Computed values

Compound; Case; Method; Remark; Result
slab model of the monoclinic HfO₂ (111) surface (P21/c, free-standing, 5 cation layers); NH₃ coverage of 1 per 49 Å² on each side; LDA on r2SCAN+rVV10 geometries; "not checked against measurements; sensitive to the arrangement of H"; magnitude of the vacuum-level offset between the two faces 0.00 eV
a free-standing (112) film of 8 cation layers cut from tetragonal (P42/nmc) ZrO2; indexed on a 3.6 × 3.6 × 5.2 Å cell, with 1 × (O replaced by NH) on each face per 37 Å² cell; r2SCAN on r2SCAN+rVV10 geometries; "not checked against measurements; it may have no barrier to the lower form; sensitive to the arrangement of H; only metastable"; magnitude of the vacuum-level offset between the two faces 0.01 eV
freestanding (110)-oriented tetragonal Hf₀.₅Zr₀.₅O₂ (P42/nmc) thin film with a thickness of 6 cation layers; indexed with a = 3.6 Å, b = 3.6 Å, c = 5.2 Å, alternating Hf/Zr layers, coverage of 4 H₂O per 26 Å² surface cell on each side; HSE06 on r2SCAN+rVV10 geometries; "not checked against measurements; some molecules are loosely bound and turn easily; sensitive to the arrangement of H"; "magnitude of the vacuum-level offset between the two faces 0.01 eV; Δ(E_vac − E_VBM) relative to the bare film (bulk VBM, mean of the two faces) -1.46 eV"